DFT results

With HSE06 on r²SCAN geometries, we obtain for an In atom (bonded to 6 O; to 5 O without the defect; 3.61 Å from the defect) at an O vacancy (charge +2; the missing O was bonded to 3 In and 1 Zn; nearest metals Zn at 1.3 Å, In at 2.3 Å, In at 2.4 Å, In at 2.9 Å and Zn at 3.2 Å) in amorphous InZnO_x (In/Zn = 5/1) (remark: such values missed their lab check, which had only other elements; a learned potential made the glass; includes a lasting rearrangement of the glass) a ¹¹⁵In quadrupolar coupling constant C_Q of -216 MHz.